First-principles data

LC-ωPBE-D3(BJ)/SMD//B3LYP-D4 predicts that the acid hydrolysis of the Si–F bond in Si(SiH3)3–F (a cluster model of halogen-etched silicon) by H3O⁺ in aqueous solution (1 further explicit water, etchant at 1 mol/L, direct path with no adduct) (remark: this method missed its lab check; rough, as its top isn't a saddle; with so few waters the separated reactants lie too high, so the etchant seems too reactive) has an effective activation Gibbs energy at 25 °C (maximum rise above the lowest preceding minimum, reactants included) of 103.6 kJ/mol and a base-10 logarithm of the per-bond Eyring rate in s⁻¹ at 25 °C and an etchant concentration of 1 mol L⁻¹ of -5.4. LC-ωPBE-D3(BJ)/SMD//B3LYP-D4 gives the aqueous cleavage of the Si-O bond of Si(OSiH3)F2-OSiH3 (a cluster model of SiO2) by water (helped by acetic acid) (3 further explicit waters, etchant at 1 mol/L, associative path) (remark: this method missed its lab check) an effective activation Gibbs energy at 25 °C (maximum rise above the lowest preceding minimum, reactants included) of 45.8 kJ/mol and a base-10 logarithm of the per-bond Eyring rate in s⁻¹ at 25 °C and an etchant concentration of 1 mol L⁻¹ of 4.8. ωB97M-V/C-PCM//B3LYP-D4 gives the aqueous cleavage of the Si-O bond of Si(OH)2-O in the ring Si(OH)2O(Si(OH)2O) (a cluster model of strained SiO2) by H3PO4 (3 further explicit waters, etchant at 1 mol/L, an alternative to the lowest path found, associative path) (remark: this method missed its lab check; a structure keeps a stray imaginary mode) an effective activation Gibbs energy at 25 °C (maximum rise above the lowest preceding minimum, reactants included) of 16.3 kJ/mol. LC-ωPBE-D3(BJ)/SMD//B3LYP-D4 gives Si-N bond breaking by acid hydrolysis (H3O⁺ in water, Si3N4 cluster model Si(NHSiH3)F2-NHSiH3) (3 further explicit waters, etchant at 1 mol/L, associative path) (remark: this method missed its lab check; ωB97M-V's Si-N barriers are far below those from measured etch rates) an effective activation Gibbs energy at 25 °C (maximum rise above the lowest preceding minimum, reactants included) of 62.2 kJ/mol and a base-10 logarithm of the per-bond Eyring rate in s⁻¹ at 25 °C and an etchant concentration of 1 mol L⁻¹ of 1.9. DLPNO-CCSD(T)/CBS//B3LYP-D4 plus ωB97M-V/SMD solvation gives the rupture of the Si–N linkage of Si(OH)3–N(SiH3)2 (a molecular model of silicon nitride) on reaction with the F⁻ ion in water (3 further explicit waters, etchant at 1 mol/L, associative path) (remark: this method missed its lab check; ωB97M-V's Si-N barriers are far below those from measured etch rates) an effective activation Gibbs energy at 25 °C (maximum rise above the lowest preceding minimum, reactants included) of 86.2 kJ/mol and a base-10 logarithm of the per-bond Eyring rate in s⁻¹ at 25 °C and an etchant concentration of 1 mol L⁻¹ of -2.3. ωB97M-V/SMD//B3LYP-D4 predicts that the aqueous cleavage of the Si-H bond of Si(OSiH3)3-H (a cluster model of silicon's native oxide) by water (helped by ethylenediamine) (3 further explicit waters, etchant at 1 mol/L, associative path) (remark: this method missed its lab check) has an effective activation Gibbs energy at 25 °C (maximum rise above the lowest preceding minimum, reactants included) of 68.0 kJ/mol, a base-10 logarithm of the per-bond Eyring rate in s⁻¹ at 25 °C and an etchant concentration of 1 mol L⁻¹ of 0.9 and an Eyring log(k2/M⁻¹ s⁻¹) per bond at 25 °C and infinite dilution of 0.9. PBE0-D3(BJ)/SMD//B3LYP-D4 predicts that the aqueous cleavage of the Ga-N bond of [Ga(OH)3-NH2]⁻ (a cluster model of GaN in an alkali) by F⁻ (3 further explicit waters, etchant at 1 mol/L, a path on which the metal first binds the new group) (remark: this method missed its lab check; continuum solvation is poor at so high a charge; the metal has fewer neighbors than in many solids, so may react far more easily than its film; the metal may hold too few waters; ωB97M-V's barriers on metals are below measured ones) has an effective activation Gibbs energy at 25 °C (maximum rise above the lowest preceding minimum, reactants included) of 43.6 kJ/mol and a base-10 logarithm of the per-bond Eyring rate in s⁻¹ at 25 °C and an etchant concentration of 1 mol L⁻¹ of 5.1. r2SCAN-D4/SMD//B3LYP-D4 predicts that the aqueous cleavage of the Si-B bond of Si(OH)3-BH3⁻ (a cluster model of boron-doped silicon) by OH⁻ (3 further explicit waters, etchant at 1 mol/L, dissociative path) (remark: this method missed its lab check; continuum solvation is poor at so high a charge) has an effective activation Gibbs energy at 25 °C (maximum rise above the lowest preceding minimum, reactants included) of 106.6 kJ/mol and a base-10 logarithm of the per-bond Eyring rate in s⁻¹ at 25 °C and an etchant concentration of 1 mol L⁻¹ of -5.9. ωB97M-V/C-PCM//B3LYP-D4 gives the aqueous cleavage of the Si-O bond of Si(CH3)2(OH)-OSi(OH)3 (a cluster model of a low-k organosilicate) by water (3 further explicit waters, in pure water, a second alternative to the lowest path found, associative path) (remark: this method missed its lab check) an effective activation Gibbs energy at 25 °C (maximum rise above the lowest preceding minimum, reactants included) of 150.9 kJ/mol. ωB97M-V/SMD//B3LYP-D4 predicts that the aqueous reaction Si(CH3)2(OH)-OSiH3 + H2O (Si–O cleavage, low-k organosilicate cluster model) (3 further explicit waters, in pure water, associative path) (remark: this method missed its lab check) has an effective activation Gibbs energy at 25 °C (maximum rise above the lowest preceding minimum, reactants included) of 129.3 kJ/mol and a decadic logarithm of the Eyring–Polanyi rate per bond in s⁻¹ at 25 °C in neat water of -9.9. LC-ωPBE-D3(BJ)/SMD//B3LYP-D4 gives the aqueous cleavage of the Si-O bond of Si(CH2Cl)(OH)2-OSiH3 (a cluster model of a low-k film or a silane's monolayer) by HF with H3O⁺ (3 further explicit waters, etchant at 1 mol/L, its parts already together, an alternative to the lowest path found, associative path) (remark: this method missed its lab check; the vibrations don't confirm a saddle) an effective activation Gibbs energy at 25 °C (maximum rise above the lowest preceding minimum, reactants included) of 74.2 kJ/mol. PBE0-D3(BJ)/SMD//B3LYP-D4 gives Si-H bond oxidation by HO2⁻ in water (Si cluster model SiH(SiH3)2-H) (3 further explicit waters, etchant at 1 mol/L, multistep oxidation) (remark: this method missed its lab check) an effective activation Gibbs energy at 25 °C (maximum rise above the lowest preceding minimum, reactants included) of 69.2 kJ/mol and a base-10 logarithm of the per-bond Eyring rate in s⁻¹ at 25 °C and an etchant concentration of 1 mol L⁻¹ of 0.7. PBE0-D3(BJ)/SMD//B3LYP-D4 predicts that Ge–Si bond oxidation in Ge(GeH3)2(OH)-SiH3 (SiGe cluster model) by aqueous H2O2 (3 further explicit waters, etchant at 1 mol/L, multistep oxidation) (remark: this method missed its lab check; ωB97M-V's barriers for Ge and SiGe are far above those from measured etch rates) has an effective activation Gibbs energy at 25 °C (maximum rise above the lowest preceding minimum, reactants included) of 86.2 kJ/mol and a base-10 logarithm of the per-bond Eyring rate in s⁻¹ at 25 °C and an etchant concentration of 1 mol L⁻¹ of -2.3. PBE0-D3(BJ)/SMD//B3LYP-D4 gives the cleavage of the Si–N bond by aqueous HF2⁻ in the Si(CH2SiH3)(OH)2-NHSiH3 cluster model of SiCN (3 further explicit waters, etchant at 1 mol/L, associative path) (remark: this method missed its lab check; ωB97M-V's Si-N barriers are far below those from measured etch rates) an effective activation Gibbs energy at 25 °C (maximum rise above the lowest preceding minimum, reactants included) of 68.9 kJ/mol and a base-10 logarithm of the per-bond Eyring rate in s⁻¹ at 25 °C and an etchant concentration of 1 mol L⁻¹ of 0.7. PBE0-D3(BJ)/SMD//B3LYP-D4 predicts that the aqueous reaction Y(OH)2(H2O)-OSi(OH)3 + F⁻ (Y–O cleavage, Y silicate cluster model) (3 further explicit waters, etchant at 1 mol/L, an alternative to the lowest path found, a path on which the metal first binds the new group) (remark: this method missed its lab check; the metal has fewer neighbors than in many solids, so may react far more easily than its film; the metal may hold too few waters; ωB97M-V's barriers on metals are below measured ones; forms with a further bridge, which can be much lower, were left out) has an effective activation Gibbs energy at 25 °C (maximum rise above the lowest preceding minimum, reactants included) of 32.2 kJ/mol. ωB97M-V/SMD//B3LYP-D4 predicts that the H2SO4-aided reaction of Si(NHSiH3)2(OH)-NHSiH3 (SiN cluster model) with liquid water to break the Si-N bond (3 further explicit waters, etchant at 1 mol/L, its parts already together, an alternative to the lowest path found, associative path) (remark: this method missed its lab check; ωB97M-V's Si-N barriers are far below those from measured etch rates) has an effective activation Gibbs energy at 25 °C (maximum rise above the lowest preceding minimum, reactants included) of 32.3 kJ/mol.